1. Zr2Fe3In3Sn (P63/mcm): DFT (PBE) a 8.194 Å, c-axis length 5.856 Å
2. InGa3P4 (R3m): RPBE hole effective mass mh* harmonically averaged over directions 0.224 m0
3. cubic SrTiO3 (Pm-3m): GW (G₀W₀@PBE) (remark: doubtful: the step to a band edge, which was taken from another method's bands, may not hold here) theoretical direct band gap 3.566 eV [experimental value: smallest direct gap 3.74 eV (photoelectrolysis quantum efficiency)]
4. V₂HfN₃ (P3̄m1): DFT (PBE) electronic density of states near the Fermi level (within about 0.2 eV) 0.706 states/eV per atom
5. Ga₂B₂N₃P (Cm): PET-MAD-S 1.6 (machine-learned potential) V/N 10 Å³/atom
6. ZnPbS₂ (P6̄m2): hybrid DFT (HSE06) theoretical direct band gap 1.817 eV
7. B2 AlCo (Pm3̄m), +2% uniaxial strain along [111]: DFT (PBE) (remark: without LO-TO splitting) maximum zone-center phonon frequency (no LO-TO splitting) 331 cm⁻¹
8. CaNSe3 (R-3): PBE+D3(BJ) electronic density of states near the Fermi level (within about 0.2 eV) 0.166 states/eV per atom
9. Al4TeSe2S, sheet, +3% biaxial strain in its plane: DFT (LDA) (remark: without LO-TO splitting) maximum zone-center phonon frequency (no LO-TO splitting) 449 cm⁻¹
10. CoRu₂ (P6̄2m): DFT (PBEsol) E_form 0.1 eV atom⁻¹
11. HfCd₂GeO₆ (R3): DFT (LDA) E_form -2.4 eV atom⁻¹
12. VZrN₂ (P4/mmm): DFT (LDA) magnetization M 0.2 μ_B/atom
13. Bi₂Sb₄Te₉, nanosheet, -2% biaxial strain in its plane: rSCAN theoretical direct band gap 1.149 eV
14. tetragonal YOCl, +4.5% biaxial strain in the (110) plane: GW (G₀W₀@PBE) theoretical direct band gap 6.372 eV
15. PbGeSSe (P4/mmm): DFT (PBE) E_form -0.3 eV atom⁻¹
16. MnHgTe₂ (Cm): MACE-MPA-0 (machine-learned potential) VRH shear modulus G 14.58 GPa, polycrystalline Young's modulus (Hill) 39.29 GPa, maximum phonon frequency at Γ (simulation cell) 171.9 cm⁻¹, Poisson's ratio νH in the Hill approximation 0.347, speed of sound (longitudinal, polycrystalline) 3.205 km/s, polycrystalline transverse sound velocity 1.551 km/s